Calculated properties

Task: estimate the r2SCAN meta-GGA result for La2NiGe2 in #12.
Answer: single-crystal elastic constant C11 94.4 GPa, single-crystal elastic constant C12 46.0 GPa, single-crystal elastic constant C13 40.6 GPa, single-crystal elastic constant C22 127 GPa, single-crystal elastic constant C23 48.2 GPa and single-crystal elastic constant C33 127 GPa